Calculated properties

r2SCAN molecular dynamics gives the recoil ejection of Cl from the surface of initially clean Al(110) with 6.7 Cl atoms added per nm² (0.90 nm² slab at 0 K, outermost Cl launched along the outward normal, 1 bond to substrate Al) (remark: this method missed its lab check on differences between elements' cohesive energies; the fragment may still share charge with the slab where its flight was stopped) a threshold recoil energy of 4.79 eV and a ratio of the threshold recoil energy to the frozen-atom removal energy of 1.29.

r2SCAN on HSE06 geometries gives the point defect Cd_Si in quartz (SiO2) (space group No. 154) (charge -1, spin 1/2, about C1 symmetry, nucleus: O with 1 Si at 1.57 Å and 1 Cd at 2.05 Å, 2.97 Å from the atom with the most spin) (remark: the sign means little, as η is near 1) a quadrupole coupling eQVzz/h of ¹⁷O of 1.70 MHz.

DD-r2SCAN gives the point defect Cr_Ti in anatase TiO2 (spin-polarized, total moment 1 μB at charge state +3 and 2 μB at charge state +2) (remark: the same atoms are lower as another defect; the spin is unsure) a mass-weighted displacement ΔQ between the charge states (+3/+2) of 2.84 amu^½ Å and a largest displacement of an atom between the charge states (+3/+2) of 0.18 Å.

r2SCAN+rVV10 gives an individual tantalum atom adsorbed on the (110) surface of copper under an equibiaxial compressive strain of 3% (remark: this method missed its lab check on metal adatoms; the adatom is metastable, as it's lower once it enters or rearranges the surface; the adatom is partly embedded, or the surface buckles under it) an adsorption energy from the free atom (negative if bound) of -5.647 eV.

LAK on r2SCAN geometries gives an O atom (bonded to 3 In and 1 Zn; 3.50 Å from the defect) at an O vacancy holding one H (charge +1; as H on metal; the missing O was bonded to 4 In; nearest metals In at 2.1 Å, In at 2.2 Å, In at 2.4 Å, In at 2.8 Å and Zn at 3.7 Å) in amorphous indium zinc oxide with an atomic In:Zn ratio of 2:1 (remark: such values missed their lab check; a learned potential made the glass; the structure isn't a minimum in HSE06; the sign means little, as η is near 1) a quadrupole coupling C_Q of ¹⁷O of 1.63 MHz.

HSE06 on r2SCAN geometries predicts that a Zn atom (bonded to 4 O at 1.93 to 2.04 Å) in amorphous multicomponent oxide with In, Ga and Zn cations in a mole ratio of 1:1:4 (quenched, defect-free, sample ID 5) (remark: such values missed their lab check; a learned potential made the glass) has a quadrupole coupling C_Q of ⁶⁷Zn of 19.9 MHz.

hybrid DFT (HSE06) predicts that a C_O-Cu_i pair in m-HfO2 (charge 0, spin 1/2, on the O site with 4 Hf at a mean 2.20 Å, about C1 symmetry, nucleus: Cu with 1 C at 1.87 Å, 2 O at 1.91 to 1.98 Å and 3 Hf at 2.59 to 2.72 Å, part of the defect, 1.87 Å from the atom with the most spin) (remark: transition-metal guests' couplings missed their lab check; the orbital term is left out, and may be large) has an axial ⁶³Cu hyperfine coupling b (A∥ = a + 2b) of -48.2 MHz.

optB86b-vdW gives a 4-layer GaSe stack with AbbA BaaB AccA CaaC stacking (stacking sequence read from the bottom up, capital letters denote anions) (remark: not checked against measurements) a mean electrostatic potential at layer 2's atoms minus layer 1's (from the bottom) of 11.6 mV, a mean electrostatic potential at layer 3's atoms minus layer 2's (from the bottom) of -24.5 mV and a mean electrostatic potential at layer 4's atoms minus layer 3's (from the bottom) of -10.6 mV.

ωB97X-D3(BJ) predicts that the product complex of the gas-phase protolysis Pt(CH3)3Cp + HBr → Pt(CH3)3Br + CpH (singlet) has a H-C distance (bond that the reaction forms) of 1.10 Å and a H-C Mayer bond order (bond that the reaction forms) of 0.92.

hybrid DFT (HSE06) predicts that C at an interstitial site near the interface between (11-20)-oriented 4H-SiC and its SiO2 overlayer (0.7 Å into the amorphous SiO2 from interface 2, bonded to 1 C + 1 O at charge +2, bonded to 1 C + 1 O + 1 Si at charge -2) (remark: one site in one model; this method missed its lab check) has a transition level above valence band of 4H-SiC (+2/0) of 1.03 eV, a transition level below conduction band of 4H-SiC (+2/0) of 2.10 eV, a transition level above valence band of amorphous SiO2 (+2/0) of 3.15 eV, a transition level below conduction band of amorphous SiO2 (+2/0) of 4.32 eV, a transition level above valence band of 4H-SiC (0/-1) of 3.11 eV and a transition level below conduction band of 4H-SiC (0/-1) of 0.03 eV.

RPBE on rescaled r2SCAN geometries gives H trapped at a vacancy of Si in WSi2 (space group I4/mmm) (H next to 1 W and 4 Si) (remark: not checked against measurements) a binding energy of interstitial H to the vacancy (positive if they attract, without zero-point energy) of 1.59 eV and a binding energy of interstitial H to the vacancy (positive if they attract, with zero-point energy from r2SCAN) of 1.65 eV.

PW6B95-D3(BJ)//ωB97X-D3(BJ) gives the metathesis reaction WBr5 + AlH(CH3)2 → WHBr4 + Al(CH3)2Br in the gas phase (remark: not checked against measurements; strong spin-orbit coupling is left out) a reaction enthalpy at 298 K of -88.5 kJ/mol.